compound	case	theory	remark	result
Ir(111), with a quarter layer of O in fcc hollows (2×2)	Cl atom (bonded to Mo; Cl-Mo 2.29 Å) of intact adsorbed MoCl5, coverage 0.98 per nm²	PBEsol ΔSCF on r2SCAN+rVV10 geometries	not checked against measurements; may be in another magnetic state; at best metastable, as a reacted form is lower; a bond of the surface opens	core-level Cl 2p3/2 binding-energy shift (relative to Cl bonded to H in gaseous HCl, after adding the adsorbate-free surface's work function) -4.20 eV
bare (10-10)-oriented β-Si3N4 surface	Cl atom (in BCl2; bonded to B; one of 2 alike) of reacted BCl3 (split into BCl2 (on N) and Cl (on Si)), adsorbate coverage of 0.76 per nm²	HSE06 ΔSCF on r2SCAN+rVV10 geometries	not checked against measurements; other products may be lower	core-level Cl 2p3/2 binding-energy shift (relative to Cl bonded to B in gaseous BCl3) -1.50 eV
hydroxylated wurtzite ZnO(0001) surface with 5.6 OH per nm² in bridge sites	Cl atom (in Cl2HSi; bonded to Si; Cl-Si 2.11 Å) of reacted SiHCl3 (split into Cl2HSi (on O) and Cl (on Zn)), adsorbate coverage of 0.92 per nm²	PBEsol ΔSCF on r2SCAN+rVV10 geometries	not checked against measurements; the slab has an unscreened polarization field; other products may be lower	core-level Cl 2p3/2 binding-energy shift (relative to Cl bonded to Si in gaseous SiHCl3) -3.30 eV
hydroxylated monoclinic ZrO2(-111), with 4.5 bridging OH per nm²	Cl atom (in HCl; bonded to H, and to Zr of the surface; accepting an H bond from O, donating an H bond to O) of reacted SOCl2 (split into OS (on O and Zr), HCl (with H from the slab, on Zr) and Cl (on Zr)), coverage 0.75 per nm²	HSE06 ΔSCF on r2SCAN+rVV10 geometries	not checked against measurements; other products may be lower	core-level Cl 2p3/2 binding-energy shift (relative to Cl bonded to S in gaseous SOCl2) -1.50 eV